First-principles data

Task: estimate the PET-OMat-S (machine-learned potential) result for In$_8$Ge$_2$Sb$_4$SeS in Amm2.
Answer: Hill shear modulus 18.19 GPa, isotropic Young's modulus in the Voigt–Reuss–Hill (VRH) scheme 47.32 GPa, maximum zone-centre phonon frequency ω$_{max}$ of the modelled cell 205.4 cm^-1, ΔE$_{mix}$ vs. I$\bar{4}$2m In$_4$GeSb$_2$Se and I$\bar{4}$2m In$_4$GeSb$_2$S 0.542 meV atom⁻¹, Poisson's ratio ν$_H$ in the Hill approximation 0.301 and polycrystalline P-wave velocity 3.514 km s⁻¹

Task: estimate the OFR2 result for Nb substituting for Mo in V2MoCr in Fm-3m (1 in 8) (remark: doubtful: it includes the strain energy of another functional's geometry).
Answer: substitution energy E$_{sub}$ 0.60 eV

Q: What does HSE06 give for the (11$\bar{2}$0) surface plane of In$_2$Al$_2$AsSb$_3$ in P3m1 (4.4 Å slab)?
A: The theoretical band-gap energy is 2.17 eV.

Q: What does LDA give for Pu$_2$Rh$_2$In in P4/mbm?
A: The near-Fermi-level density of states (DOS, window half-width ≈ 0.2 eV) is 2.708 states/eV per atom, the spin polarization P close to the Fermi level is 80.13 % and the largest on-site spin moment is 4.449 μB.

Q: What does optB88-vdW give for D022 NbAl$_3$?
A: The near-Fermi-level density of states (DOS, window half-width ≈ 0.4 eV) is 0.178 states/eV per atom.

Q: What does HSE06 give for the (11$\bar{2}$0) surface plane of HfTa$_2$NbN$_4$ in P3m1 (4.5 Å slab)?
A: The theoretical band-gap energy is 0.00 eV.

Task: estimate the optPBE-vdW result for the neutral point defect Ag$_{\mathrm{Al}}$ (site 1 of 3) in Ba$_2$Ag$_3$ZnAl$_4$ in P$\bar{4}$m2 (40-atom supercell).
Answer: near-Fermi-level density of states (DOS, window half-width ≈ 0.4 eV) 0.611 states/eV per atom

Q: What does r²SCAN+rVV10 give for the (10-11) surface of V6WO12 in R-3 (11.2 Å film)?
A: The WF is 4.32 eV.

Task: estimate the r²SCAN+rVV10 result for the (11$\bar{2}$0) surface plane of BaNiCu$_2$ in R$\bar{3}$m (8.3 Å slab).
Answer: WF 2.96 eV

Task: estimate the BEEF-vdW result for Au$_3$Cu$_2$ in C2/m (remark: doubtful: it includes the strain energy of another functional's geometry).
Answer: E$_f$ 0.01 eV/atom

Q: What does r2SCAN give for the (100) surface plane of CdHg$_4$S$_2$Se$_3$ in I$\bar{4}$m2 (8.5 Å slab)?
A: The theoretical band-gap energy is 0.94 eV.

Task: estimate the PBEsol result for a slab model of the (100) surface of CoPt$_2$Ni (~9 Å thick ({110} of the parent tetragonal lattice), outermost Pt replaced by Pd).
Answer: near-Fermi-level density of states (DOS, window half-width ≈ 0.2 eV) 1.411 states/eV per atom, spin polarization P close to the Fermi level -61.75 % and largest on-site spin moment 2.102 μB

Task: estimate the optPBE-vdW result for Ta substituting for Ti in Ti3Pt in Pm-3n (1 in 24).
Answer: near-Fermi-level density of states (DOS, window half-width ≈ 0.4 eV) 1.209 states/eV per atom

Q: What does r2SCAN give for the point defect As$_{\mathrm{O}}$ in a sheet of GeO (6.25% As substitution)?
A: The WF is 5.16 eV.

Task: estimate the r²SCAN+SOC result for Ta$_{11}$Nb in C2/m.
Answer: near-Fermi-level density of states (DOS, window half-width ≈ 0.4 eV) 1.320 states/eV per atom

Task: estimate the HISS result for the (010) surface plane of bowieite (Rh$_2$S$_3$) (11.9 Å slab).
Answer: theoretical E$_g$ (direct) 0.971 eV
Experiment gives bulk Rh2S3 (orthorhombic, Pbcn) a band gap of 0.8 eV (thermal gap).

Q: What does r2SCAN give for the (11$\bar{2}$0) surface plane of CdZn$_2$S$_2$Se in R3m (7.9 Å slab)?
A: The E$_{vac}$ − E$_{CBM}$ is 3.72 eV.

Q: What does MACE-MPA-0 (machine-learned potential) give for the (100) surface plane of Sc$_4$Ru$_3$Fe in I4/mmm (8.9 Å slab)?
A: The surface formation energy is 1.66 J m-2.

Task: estimate the PBEsol result for a slab model of the (11$\bar{2}$0) surface of MgYPt$_4$Al$_2$ (approximately 9 Å thick, indexed in the ordered unit cell, with Zn on the outermost Mg sites).
Answer: average distance from each atom to its closest neighbor 2.588 Å, vertical distance between the top and bottom atoms 6.856 Å and distance from a substituted site to the nearest host atom in the film 2.498 Å

Task: estimate the HSE06 result for the point defect Ge$_{\mathrm{P}}$ in Mg$_2$Si$_2$PAs$_3$ in C2 (1 out of 4) (remark: doubtful).
Answer: theoretical maximum gap around the Fermi energy 0.899 eV

Task: estimate the HISS result for the (100) surface plane of Sr$_4$PbS$_5$ in I4/mmm (4.2 Å slab).
Answer: E$_{vac}$ − E$_{CBM}$ 2.04 eV

Task: estimate the r2SCAN result for the (100) surface plane of BaNiGe in Pnma (11.7 Å slab).
Answer: WF 2.68 eV

Q: What does MACE-MPA-0 (machine-learned potential) give for the (001) surface of Ti3CN2 in P4/nmm (12.7 Å film)?
A: The surface formation energy is 2.21 J m-2.

Task: estimate the r2SCAN result for the (11-20) surface of BaPdAs in P-6m2 (10.8 Å film).
Answer: near-Fermi-level density of states (DOS, window half-width ≈ 0.2 eV) 0.751 states/eV per atom

Q: What does PBEsol give for the neutral point defect Pd$_{\mathrm{Bi}}$ in Mg$_2$PdBi in P4/mmm (32-atom supercell)?
A: The near-Fermi-level density of states (DOS, window half-width ≈ 0.4 eV) is 0.353 states/eV per atom.

Q: What does HISS give for the (001) surface plane of MnPt$_6$Ni$_5$ in P2/m (19.4 Å slab) (remark: doubtful: the cells may be in different spin or electronic states, so their differences needn't come from the stated change)?
A: The WF is 4.78 eV.

Task: estimate the PBEsol result for a slab model of the (11$\bar{2}$0) surface of TiMoC (roughly 8 Å in thickness, outermost Ti sites occupied by Zr).
Answer: WF 3.13 eV

Q: What does r2SCAN give for the (001) surface of Mg2GeSi2O8 in C2/m (15.2 Å film)?
A: The E$_{vac}$ − E$_{CBM}$ is 3.74 eV.

Q: What does r2SCAN give for the point defect Te$_{\mathrm{P}}$ (site 1 of 2) in BaGe$_7$P$_{12}$ in R$\bar{3}$ (1 out of 24)?
A: The substitution energy E$_{sub}$ is 1.48 eV.

Q: What does r²SCAN+rVV10 give for the point defect Nb$_{\mathrm{Pt}}$ (site 1 of 2) in VPt$_3$S$_8$ in P$\bar{3}$m1 (1 out of 9)?
A: The substitution energy E$_{sub}$ is -0.97 eV.

Q: What does r²SCAN+rVV10 give for the (100) surface of RhNi4Cu4 in I4/mmm (7.6 Å film)?
A: The surface formation energy is 2.38 J m-2.

Task: estimate the OFR2 result for In4N2AsSb in Pmm2.
Answer: near-Fermi-level density of states (DOS, window half-width ≈ 0.4 eV) 0.228 states/eV per atom